Calculated properties

InAu2Ba6 (space group Immm) by r2SCAN meta-GGA => Fermi-level DOS including spin-orbit effects 0.79 per eV per atom
In3AlF6 (space group Immm) by r²SCAN shifted to the HSE06 gap => static index of refraction (electronic only) 1.91, high-frequency relative permittivity 3.67, RI at 589 nm 2.01, long-wavelength birefringence 0.116, Δn(589 nm) 0.153, V_d 13